DFT results

An In atom (bonded to 5 O; to 6 O without the defect; 2.52 Å from the defect) at an O vacancy (charge 0; the missing O was bonded to 4 In; nearest metals In at 2.0 Å, In at 2.1 Å, In at 2.5 Å, In at 2.5 Å and Ga at 3.5 Å) in low-density a-InGaZnO$_4$ (ρ = 5.53 g/cm³) was studied in HSE06 on r²SCAN geometries (remark: such values missed their lab check, which had only other elements; a learned potential made the glass), where its ¹¹⁵In NQCC (C_Q) equals 251 MHz.